We ran strained cells' levels (r2SCAN, without spin-orbit coupling) on GePoO₄ (I4₁/a, tetragonal) (temperature: 900, bands: hse06, carriers: electrons, doping: 19) and found that its electrons' deformation potential is 7.8 eV. We ran strained cells' levels (r2SCAN, without spin-orbit coupling) on RbSnSb (P63mc) (temperature: 600, bands: hse06, carriers: electrons, doping: 19) and found that its electrons' deformation potential is 3.0 eV. When tetragonal palladium monosulfide (temperature: 600, bands: hse06, carriers: electrons, doping: 19) is calculated with strained cells' levels (r2SCAN, without spin-orbit coupling), the electrons' deformation potential is 2.8 eV. When Cu₂ZnSiSe₂S₂ (C2, monoclinic) is calculated with strained cells' levels (r2SCAN, without spin-orbit coupling), the electrons' deformation potential is 6.6 eV. We ran strained cells' levels (r2SCAN, without spin-orbit coupling) on Lu₄C₃ (I-43d, cubic) (temperature: 600, bands: hse06, carriers: electrons, doping: 19) and found that its electrons' deformation potential is 3.5 eV. We ran strained cells' levels (r2SCAN, without spin-orbit coupling) on copper antimony ditelluride (Pnma, orthorhombic) (temperature: 600, bands: hse06, carriers: electrons, doping: 19) and found that its electrons' deformation potential is 2.1 eV. We ran strained cells' levels (r2SCAN, without spin-orbit coupling) on CsNi2CoO6 (P-31m) (temperature: 600, bands: hse06, carriers: electrons, doping: 19) and found that its electrons' deformation potential is 2.4 eV. We ran strained cells' levels (r2SCAN, without spin-orbit coupling) on CsNaSn₂Sb₂ (R-3m, rhombohedral) and found that its electrons' deformation potential is 1.5 eV. We ran strained cells' levels (r2SCAN, without spin-orbit coupling) on GeAsTe (Pnna, orthorhombic) (temperature: 600, bands: hse06, carriers: electrons, doping: 19) and found that its electrons' deformation potential is 2.1 eV. We ran strained cells' levels (r2SCAN, without spin-orbit coupling) on AcP (Fm-3m) (temperature: 300, bands: hse06, carriers: electrons, doping: 19) and found that its electrons' deformation potential is 5.4 eV. We ran strained cells' levels (r2SCAN, without spin-orbit coupling) on NiAs-type magnesium telluride (P6₃/mmc, hexagonal) and found that its electrons' deformation potential is 1.2 eV. When KMo₂O₄ (P1, triclinic) (temperature: 900, bands: hse06, carriers: electrons, doping: 19) is calculated with strained cells' levels (r2SCAN, without spin-orbit coupling), the electrons' deformation potential is 1.5 eV. When γ′-vanadia (Pnma, orthorhombic) (temperature: 900, bands: hse06, carriers: electrons, doping: 19) is calculated with strained cells' levels (r2SCAN, without spin-orbit coupling), the electrons' deformation potential is 0.4 eV. We ran strained cells' levels (r2SCAN, without spin-orbit coupling) on ZrAt₂ (P6₃/mmc, hexagonal) (temperature: 600, bands: hse06, carriers: electrons, doping: 19) and found that its electrons' deformation potential is 1.8 eV. When OsW2Te4 (P-1) (temperature: 600, bands: hse06, carriers: electrons, doping: 19) is calculated with strained cells' levels (r2SCAN, without spin-orbit coupling), the electrons' deformation potential is 1.0 eV. When Ga₄SnSb₂Se (I-42m, tetragonal) is calculated with strained cells' levels (r2SCAN, without spin-orbit coupling), the electrons' deformation potential is 6.5 eV. When strontium nickelate (C2/m, monoclinic) (temperature: 600, bands: hse06, carriers: electrons, doping: 19) is calculated with strained cells' levels (r2SCAN, without spin-orbit coupling), the electrons' deformation potential is 0.9 eV. We ran strained cells' levels (r2SCAN, without spin-orbit coupling) on CaLa₂C₆ (P2₁/c, monoclinic) (temperature: 900, bands: hse06, carriers: electrons, doping: 19) and found that its electrons' deformation potential is 2.9 eV. We ran strained cells' levels (r2SCAN, without spin-orbit coupling) on HgAs4 (P212121) (temperature: 600, bands: hse06, carriers: electrons, doping: 19) and found that its electrons' deformation potential is 0.9 eV. We ran strained cells' levels (r2SCAN, without spin-orbit coupling) on LuInS₂ (R-3m, rhombohedral) (temperature: 300, bands: hse06, carriers: electrons, doping: 19) and found that its electrons' deformation potential is 3.4 eV. We ran strained cells' levels (r2SCAN, without spin-orbit coupling) on NaInSb₃As (Pnma, orthorhombic) (temperature: 600, bands: hse06, carriers: electrons, doping: 19) and found that its electrons' deformation potential is 3.1 eV. When Na₂InAlSn₄ (Cc, monoclinic) (temperature: 900, bands: hse06, carriers: electrons, doping: 19) is calculated with strained cells' levels (r2SCAN, without spin-orbit coupling), the electrons' deformation potential is 0.7 eV. We ran strained cells' levels (r2SCAN, without spin-orbit coupling) on HgZnSe2 (I-42d) and found that its electrons' deformation potential is 5.1 eV. When trimagnesium diantimonide (P-3m1, trigonal) is calculated with strained cells' levels (r2SCAN, without spin-orbit coupling), the electrons' deformation potential is 2.4 eV.